(311)-oriented L12 NbRh3 surface, slab thickness = 7.0 Å by r2SCAN => mean NN distance 2.570 Å, separation of the film's two opposite outermost atomic planes 5.685 Å, minimum interatomic distance 2.530 Å